First-principles data

cubic NiAl (nickel monoaluminide) in Pm-3m, unsupported 0.72-nm-thick nanosheet with (100) faces, made, conduction along [010] at 300 K, ordered array of 6.1 oxygen adatoms per nm² on the upper face of 5 atomic layers ending in aluminum on both sides
functional: RPBE on rescaled r2SCAN geometries
remark: not checked against measurements
ballistic Landauer conductance per width: 7.62 G₀/nm
ballistic conductance per unit cross-sectional area: 0.810 ×10¹⁵ S/m²
ratio of ballistic conductance per cross-sectional area to that of the bulk: 0.839
fraction of bulk conductivity at the same constant scattering time: 0.583

single gas-phase pair of neutral V and Rb atoms, lowest electronic state obtained, classical binary collision, repulsive part of the potential only, energy in the centre-of-mass frame
functional: scalar-relativistic ωB97M-V
remark: not checked against measurements
momentum transfer cross-section σ_mt at a collision energy of 100 eV: 4.11 Å²
momentum transfer cross-section σ_mt at a collision energy of 300 eV: 2.49 Å²
momentum transfer cross-section σ_mt at a collision energy of 1000 eV: 1.29 Å²
momentum transfer cross-section σ_mt at a collision energy of 3000 eV: 0.627 Å²

gas-phase reaction Mg(OiPr)2 + NH3 → Mg(NH2)(OiPr) + iPrOH
functional: ωB97M(2)//PBE0-D3(BJ)
remark: not checked against measurements; the saddle lies below the separated products; the reactants first form a complex; the barrier from the reactants' complex may be much higher
enthalpy of activation at 298 K (one step, relative to separated reactants): -35.7 kJ/mol

m-hafnium(IV) oxide, Ni_i defect, charge +3, spin 1/2, about C1 symmetry, nucleus: Ni with 4 O at 1.83 Å and 2 Hf at 2.56 to 2.61 Å, part of the defect and with the most spin
functional: DD-PBE0 on HSE06 geometries
net spin within the atom's Voronoi cell: 0.934 electrons

the reaction SiHCl* → SiCl* + H* on Si-terminated C49-TiSi2(021) (axes a < c < b)
functional: harmonic transition-state theory on r2SCAN+rVV10//rev-vdW-DF2
remark: the same calculation in rev-vdW-DF2 missed its lab check on barriers
log10(k_f/s⁻¹) at 200 °C: 9.9
log10(k_f/s⁻¹) at 300 °C: 10.4
log10(k_f/s⁻¹) at 400 °C: 10.9
log10(k_rev/s⁻¹) at 300 °C, per site at unit coverages: 5.8

bare Ru(0001), one impact of a neutral 25 eV Cl atom, incident along the normal, aimed at a point 0.1 Å from the highest Ru atom, on a line that passes 0.10 Å from Ru at the top and 1.48 Å from Ru 2.0 Å below the top, slab at 0 K
functional: r2SCAN molecular dynamics
remark: one trajectory, not a mean
peak depth of the impinging Cl relative to the slab's highest atom (negative on the vacuum side): -1.30 Å
closest approach d_min of the incident particle to any Ru atom: 1.39 Å
maximum recoil energy of any Ru target atom: 17.82 eV

Cu in Fm-3m, O migration by the interstitial mechanism, under 1 bar each of H2O and H2, as if the solution stayed dilute and no compound formed
functional: r2SCAN+rVV10 + harmonic transition-state theory on rescaled r2SCAN geometries and vibrations
remark: the same calculation in r2SCAN missed its lab check on diffusivities
log₁₀ of the permeability Φ (atoms m⁻¹ s⁻¹) at 100 °C: -19.7
log₁₀ of the permeability Φ (atoms m⁻¹ s⁻¹) at 400 °C: -1.7
log₁₀ of the permeability Φ (atoms m⁻¹ s⁻¹) at 800 °C: 6.7

single gas-phase pair of neutral V and Ru atoms, lowest electronic state found, head-on collision, vs. center-of-mass energy
functional: scalar-relativistic r2SCAN
remark: not checked against measurements
distance of closest approach r_0 at E = 300 eV: 0.795 Å
distance of closest approach r_0 at E = 1000 eV: 0.592 Å
distance of closest approach r_0 at E = 3000 eV: 0.4087 Å

gaseous RhCp(CO)(CNMe), name: carbonyl(cyclopentadienyl)(methyl isocyanide)rhodium
functional: ωB97X-D3(BJ)
zero-point vibrational energy: 3.844 eV

monoclinic (P21/c) ZrO2 with Lu on 6.25% of the cation sites and compensating vacancies on 1.56% of the O sites, clamped to the polar phase's (111) plane at +2% biaxial strain, in its own lowest orientation, one quasi-random Zr30Lu2O63 cell
functional: LDA
remark: not checked against measurements
shortest pseudocubic lattice parameter: 4.938 Å
intermediate pseudocubic lattice parameter: 5.084 Å
max(a_pc, b_pc, c_pc): 5.303 Å

α-cristobalite SiO2(101) surface with a single-silanol density of 4.9 nm⁻², reaction O-Zr(C5H5)(NMe2)2* + NH3 → O-Zr(C5H5)(NH2)(NMe2)* + HNMe2 (co-reactant's ligand exchange; following O-H* + ZrCp(NMe2)3 → O-Zr(C5H5)(NMe2)2* + HNMe2; the grafted Zr is bonded to one O of the surface), A = 1.63 nm² per surface cell
functional: transition-state theory on rev-vdW-DF2//r2SCAN+rVV10
remark: r2SCAN+rVV10 missed its lab check on barriers; a barrierless path may exist; a higher saddle may lie on the way; a lower path may exist; other bonds change too; the products lie above the transition state
base-10 logarithm of the per-site rate (s⁻¹, per free site) of barrier crossing from the gas at 1 Torr and 100 °C: 0.9
base-10 logarithm of the per-site rate (s⁻¹, per free site) of barrier crossing from the gas at 1 Torr and 200 °C: 0.9
base-10 logarithm of the per-site rate (s⁻¹, per free site) of barrier crossing from the gas at 1 Torr and 300 °C: 0.9
base-10 logarithm of the per-site rate (s⁻¹, per free site) of barrier crossing from the gas at 1 Torr and 400 °C: 1.0

substrate-free Hf0.5Zr0.5O2 film 6 cation layers thick, cut parallel to the (001) plane of the monoclinic P21/c crystal, interleaved Hf and Zr planes, top and bottom surfaces each with 2 H2O adsorbed per 27 Å² cell
functional: r2SCAN+rVV10
remark: not checked against measurements; sensitive to the arrangement of H
mean bond distance of H2O attached to 1 cation on the side with the higher vacuum level: 2.37 Å
average net Bader charge of H2O with 1 cation neighbor at the higher-vacuum-level surface: 0.02 e

amorphous Al2O3 with 7.2 OH/nm², reaction C6H5S* + H2 → PhSH + H* at a full inhibitor layer of benzenethiol (bound by PhSH + OH* → C6H5S* + H2O; 2.7 per nm²), A = 1.11 nm² per cell
functional: r2SCAN+rVV10
remark: one patch of a glass that a learned potential made; the reference surface relaxed to a lower form; the slab has a lower form
d_TS(H–S) of the bond formed in the reaction: 1.55 Å
d_TS(H–Al) of the bond formed in the reaction: 1.74 Å
transition-state distance of the cleaved H-H bond: 1.17 Å
d_TS(S–Al) of the bond cleaved in the reaction: 2.57 Å
lower bound on the magnitude of the imaginary vibrational frequency at the transition state: 726 1/cm
zero-point energy difference between the transition state and the separated reactants: 0.12 eV

the reaction TaF5* + SiCl3* → TaF4* + SiCl3F* on Si-terminated TaSi2(10-12)
functional: optB88-vdW//rev-vdW-DF2
remark: this method puts whole depositions too far uphill
reaction energy with each species adsorbed separately: 0.09 eV

(10-14) surface of NiCl2, reaction Ni* + Cl* + NH3(g) → Ni(NH2)* + HCl(g) at a top Ni atom (originally bonded to 5 Cl), surface area of 1.44 nm² per cell
functional: rev-vdW-DF2//r2SCAN+rVV10
remark: not checked against measurements; its electronic state is in doubt
energy change on ligand uptake: 0.68 eV

monoclinic PtIn in C2/m, r2SCAN-optimized geometry with lattice parameters b < c < a
functional: PBEsol
average carrier speed at the Fermi level: 7.35 ×10⁵ m/s

gas-phase reaction InF → In + F
functional: a collision-limit estimate on ωB97M(2)//PBE0-D3(BJ)
remark: not checked against measurements; spin-orbit coupling is treated only roughly
maximum possible log10 k∞ at 200 °C, k∞ in s⁻¹: -42.4
maximum possible log10 k∞ at 300 °C, k∞ in s⁻¹: -32.4
maximum possible log10 k∞ at 400 °C, k∞ in s⁻¹: -25.4

orthorhombic ZrO2 (zirconium(IV) oxide) in Pca2_1, N_O defect, site 4a, local environment Zr: 3, O: 1, mean bond length at the site 2.23 Å
functional: DD-RSH-CAM
remark: a further charge may be stable; this method missed its lab check
lowest value of q among the stable charge states: -1 e

bare W(110) surface, inhibitor layer of pinacolborane (bound by HBpin → BC6H12O2* + ½ H2), 1.48 nm² surface unit cell, packing density 0.7 molecules/nm²
functional: r2SCAN+rVV10
remark: this form may be reached only by further steps
fractional surface coverage by the molecules' van der Waals spheres: 0.26
maximum gap diameter, d_max: 7.8 Å
mean z_top of the molecules above the surface: 5.5 Å

cubic InAs (indium monoarsenide) in F-43m, interstitial hydrogen at an intrinsic stacking fault on the (111) plane, q = +1, with respect to the lowest-energy bulk site on the polar fault's low-energy side
functional: HSE06 on r2SCAN geometries (VASP)
remark: not checked against measurements; uncertain by about 0.005 eV from the potential step across the fault
site energy at 2.0 Å from the fault center toward the cation face, next to 1 As: -0.040 eV

HF on the fully Si–F terminated Si(111) surface, intact molecule, surface coverage 0.87 nm^-2
functional: HSE06-D3//r2SCAN+rVV10
remark: not checked against measurements; an idealized termination
binding energy to the surface (negative if bound): -0.05 eV

cubic BAs in F-43m, Zn on B's site, charge -1, atom: B with 4 As at 2.05 to 2.08 Å, 3.4 Å from the defect
functional: PBEsol ΔSCF on r2SCAN geometries
remark: such values missed their lab check, which had only other elements
E_B(B 1s) − E_B(B 1s, perfect crystal): -0.42 eV

amorphous InGaZnO_x (In/Ga/Zn molar ratio 2/1/3), Ga atom (neighbours O at 1.84, 1.85 and 1.86 Å; H at 1.61 Å; nearest metal In at 3.03 Å; 1.61 Å from the defect) at an O vacancy holding two H (charge 0; as two H on metals; the missing O was bonded to 1 In, 1 Ga and 2 Zn; nearest metals Ga at 1.9 Å, Zn at 2.1 Å, Zn at 2.1 Å, In at 2.4 Å and Zn at 3.3 Å)
functional: r2SCAN
remark: such values missed their lab check; a learned potential made the glass
⁷¹Ga QCC (C_Q): 14.2 MHz
η_Q: 0.75

dissociative electron attachment to gas-phase Mo(allyl) yielding allyl⁻ and Mo
functional: PBE0-D3(BJ)//ωB97X-D3(BJ)
remark: not checked against measurements
0 K thermochemical limit for the reaction: 1.32 eV